Calculated properties

Within hybrid DFT (HSE06), SbGaO2Se (#99) is found to have a volume of 16.4 Å³ per atom. Within DFT (r2SCAN), Nb2Co3Al3 (P4mm) (+2.25% uniaxial strain along [110]) (remark: doubtful) is found to have a longest distance from Co to its first shell of neighbours of 2.759 Å. BiNdLaO2 (#123) was studied in HSE03, where its net moment equals 0.57 μB per atom. Within DFT (LDA), molybdenum diselenide (MoSe2) (#136) is found to have a density of states within about 0.2 eV of the Fermi level of 0.751 states/eV per atom. MgSc2Ir (P4/mmm) (+1% biaxial strain in the (110) plane) was studied in OFR2, where its density of states within about 0.2 eV of the Fermi level equals 0.570 states/eV per atom, its mean Fermi velocity equals 4.096 10⁵ m/s, its energy relative to the unstrained cell equals 1.055 meV/atom and its mean in-plane stress, positive in tension equals 1.017 GPa. AlCu3Mn2 (#99) was studied in mBEEF (remark: doubtful: it includes the strain energy of another functional's geometry), where its energy of formation equals -0.07 eV per atom. Within DFT-PBEsol, NiCo5MoTa (#123) is found to have a volume of 11.4 Å³ per atom. Within hybrid DFT (HSE06), PtCoIr2 (#99) (UUDD spin arrangement) (remark: doubtful) is found to have an energy relative to the parallel start of 14.32 meV per Co atom. In8Rh4Ir2SrBa (#10) was studied in DFT (r2SCAN), where its energy of formation equals -0.41 eV per atom. Ti3Mo2Cu (P4/mmm) was studied in DFT (r2SCAN), where its lattice constant a equals 3.176 Å, its lattice constant c equals 9.114 Å, its density equals 7.209 g/cm³ and its mean distance to the nearest neighbour equals 2.685 Å. Within DFT-PBEsol, ZnHg4SeTe4 (#8) is found to have a bulk modulus of 45 GPa. Within DFT-PBEsol, CsMgAlP2 (C2/m) (remark: doubtful) is found to have a hole mass (harmonic mean over directions) of 1.257 m_e. Within HSEsol, Mo4Ru3 (#139) (using the W3Mo4 cell parameters) is found to have a density of states within about 0.2 eV of the Fermi level of 0.764 states/eV per atom. Within r2SCAN+SOC, SnIn2Au6 (#12) is found to have a volume of 20.0 Å³ per atom. Tl2BaPtO4 (I-4m2) was studied in DFT (r2SCAN) (remark: doubtful: a missing or small moment may come from starting with too little spin, or none), where its density of states within about 0.2 eV of the Fermi level equals 1.165 states/eV per atom. In2Y3N5 (#71) was studied in SevenNet-0 (machine-learned potential), where its volume equals 14.2 Å³ per atom. Within DFT-PBEsol, GaAl2CuMn2 (#139) is found to have a volume of 12.8 Å³ per atom. VMoNi8 (P4/m) (+0.8% uniaxial strain along [100]) was studied in DFT-PBEsol, where its density of states within about 0.2 eV of the Fermi level equals 1.175 states/eV per atom, its energy relative to the unstrained cell equals 0.372 meV/atom and its uniaxial stress, positive in tension equals 1.520 GPa. SnBa2P2 (#71) was studied in DFT-PBEsol, where its energy of formation equals -0.84 eV per atom. CrPS3 (C2/m) was studied in DFT (LDA), where its energy of formation equals -0.52 eV per atom. In2AgLiSe4 (#40) was studied in sX-LDA (remark: doubtful: it includes the strain energy of another functional's geometry), where its energy relative to the I-4 order equals 55.91 meV/atom. Within HSE06+BSE, silver hexafluorotitanate (Ag2TiF6) (#162) is found to have a binding energy of the lowest direct exciton of 1.395 eV, an energy of the lowest bright exciton of 3.047 eV and a refractive index at 589 nm with excitons of 1.846. Fe7Ni2 (P-3m1) was studied in EAM (force field), where its lowest optical phonon at the zone centre (negative if imaginary) equals 116.8 cm⁻¹. Within rev-vdW-DF2, hexagonal niobium diboride is found to have a bulk modulus of 287 GPa.